How well do first-principles methods describe NaF (Pm-3m)?

Bulk modulus
- calculated, r²SCAN: 60 GPa
- expt.: 103 GPa (B2, powder, isothermal, high-pressure phase, extrapolated to zero pressure, derivative assumed 4, static compression)